DFT results

Within HSE06 hybrid DFT, the lithium scandium sulfide LiScS2 (R-3m) is found to have a calculated lowest direct bandgap of 3.64 eV, a crystallographic density Dx of 2.71 g/cm3 and a signed distance to the hull of all other phases (positive above) of -79 meV per atom. Tl3SeO3F (R3m) was studied in HSE06 hybrid DFT, where its calculated lowest direct bandgap equals 3.28 eV. Within HSE06 hybrid DFT, BaCN2 (barium cyanamide) (I4/mcm) is found to have a calculated lowest direct bandgap of 4.02 eV, a crystallographic density Dx of 4.50 g/cm3 and a signed distance to the hull of all other phases (positive above) of 31 meV per atom. As measured, BaCN2 (orthorhombic, Pn21a or Pnma) has a density of 3.11 g/cm³ (single crystal, X-ray density, X-ray diffraction). Hg2WO4 (mercurous tungstate) (C2/c) was studied in HSE06 hybrid DFT, where its calculated lowest direct bandgap equals 2.87 eV. the lithium scandium tantalum oxide Li4ScTaO6 (Immm) was studied in r2SCAN meta-GGA, where its calculated lowest direct bandgap equals 3.89 eV. Within HSE06 hybrid DFT, SnN2H6Br2 (Imm2) is found to have a calculated lowest direct bandgap of 2.92 eV. FeAuSe2 (I-42d) was studied in r2SCAN meta-GGA, where its calculated lowest direct bandgap equals 0.64 eV. Within HSE06 hybrid DFT, Li2CaSiO4 (lithium calcium silicate) (I-42m) is found to have a calculated lowest direct bandgap of 7.71 eV. Within HSE06 hybrid DFT, Na3AgS2 (Ibam) is found to have a calculated lowest direct bandgap of 3.58 eV. Within HSE06 hybrid DFT, the bismuth protactinium oxide BiPaO4 (R-3m) is found to have a calculated lowest direct bandgap of 4.32 eV and a calculated SOC-corrected band gap of 3.93 eV. SnPb2GeS4 (Cm) was studied in HSE06 hybrid DFT, where its calculated lowest direct bandgap equals 1.97 eV. the sodium protactinium oxide NaPa3O8 (Pm-3m) was studied in HSE06 hybrid DFT, where its calculated lowest direct bandgap equals 4.26 eV.